## Ti3GeC2 MAX phase
r²SCAN results
plasma energy in r2SCAN: 4.22 eV
resistivity at 300 K of a square wire 8 nm wide in r2SCAN: 28.6 μΩ cm
phonon-limited resistivity at 77 K by Ziman's formula in r2SCAN: 1.83 μΩ cm
Drude lifetime of the electrons at 300 K in r2SCAN: 16.3 fs
rise of the phonon-limited resistivity with temperature at 300 K in r2SCAN: 0.427 % per K
ratio of the highest to the lowest resistivity by direction in r2SCAN: 1.40